Calculated properties

Ca2Pd2Cd in Immm
functional: r2SCAN
states at the Fermi level: 0.40 per eV per atom